DD-RSH-CAM predicts that Ba2MgH6 [Fm-3m] has a calculated band gap of 4.12 eV.